Calculated properties

bare, unpassivated amorphous InGaZnO₄, Ga atom (bonded to 3 C, and to O of the surface) of intact adsorbed GaMe3, areal coverage of 0.86 per square nanometer by r2SCAN ΔSCF on r2SCAN+rVV10 geometries (remark: its lab check passed, but had no case like this; one small patch, and a learned potential made the glass; at best metastable, as a reacted form is lower) => Ga 2p3/2 core-level shift with respect to the substrate line -0.82 eV, Ga 2p3/2 core-level shift excluding final-state screening, relative to the same line of the substrate -0.61 eV, relaxation contribution to the Ga 2p3/2 chemical shift with respect to the substrate peak -0.21 eV